Crystal; Symmetry; System; Theory; Result; observed
RuGa2; Fddd; +1% (001) biaxial strain, out-of-plane dimension fixed; GW (G0W0@r2SCAN); computed minimum vertical band gap 1.464 eV; -
Mg7S5Se2; R-3m; (0001) plane strained biaxially by -1.6%; HSE06; "computed minimum vertical band gap 3.848 eV; energy difference ΔE with respect to the unstrained lattice 5.138 meV atom⁻¹; average in-plane normal stress (+ tensile, − compressive) -2.859 GPa"; -
2H-tungsten ditelluride; -; lattice parameters set to ReTe2 values; vdW-DF-cx; computed minimum vertical band gap 0.685 eV; -
θ-alumina; C2/m; under +3.38% shear between [100] and [010]; PBEsol; computed minimum vertical band gap 4.805 eV; unstrained Al2O3 (α, R-3c): band gap 8.8 eV (300 K)
CsNaOsO4; I-4; uniaxial strain ∥ [001]: +2%; HSE06; "computed minimum vertical band gap 2.459 eV; energy difference ΔE with respect to the unstrained lattice 0.690 meV atom⁻¹; tension-positive uniaxial stress 0.350 GPa"; -
Ge; P43212; +3% biaxial strain in the (100) plane, other dimensions held; HSE06; "computed minimum vertical band gap 0.736 eV; median of the optical transition energies 2.735 eV; energy difference ΔE with respect to the unstrained lattice 15.83 meV atom⁻¹; average in-plane normal stress (+ tensile, − compressive) 4.145 GPa"; -
minrecordite (CaZnC2O6); -; -; evGW0@r2SCAN; computed minimum vertical band gap 8.769 eV; -
B2Al5P7; R3m; 2 GPa; PBEsol; computed minimum vertical band gap 1.142 eV; -
BeCdHgSe3; P3m1; (0001) plane strained biaxially by +0.5%; GLLB-SC; computed minimum vertical band gap 1.043 eV; -
GaAl3N2As2; Cm; (010) plane strained biaxially by -0.5%; HSE06; computed minimum vertical band gap 0.767 eV; -
Au2ZnSiS4; I-4; -; r2SCAN; computed minimum vertical band gap 1.091 eV; -
Ga2TaSbO8; Cmmm; 3 GPa; r2SCAN0; computed minimum vertical band gap 4.744 eV; -